DFT results

1. HfNbC2 (R-3m, No. 166): r²SCAN mass density 10.38 g/cm3, decomposition energy (negative if stable) -3 meV/atom, crystal binding energy relative to isolated atoms 7.89 eV atom⁻¹, DOS at the Fermi level 0.31 per eV per atom
2. rock-salt PbPo: a search for surface states (r2SCAN+rVV10) calculated extension of empty surface states into the gap from the conduction band edge 0.00 eV, calculated band gap narrowing due to occupied surface states 0.10 eV, calculated total extent of surface states into the band gap 0.10 eV
3. K2ZrO3 (Pnma, No. 62): r2SCAN+rVV10 E_f -2.74 eV atom⁻¹
4. Sr3GdRhO6 (R-3c, No. 167): r²SCAN bulk modulus B_0 117 GPa